{"formula": "InBiSb2Se6", "sg": "No. 8", "xc": "HSE06+D3", "calculated smallest direct gap [eV]": 1.241}
{"formula": "V-Co-Pd compound V12CoPd3", "sg": "No. 202", "xc": "r²SCAN", "volume [Å³/atom]": 13.4}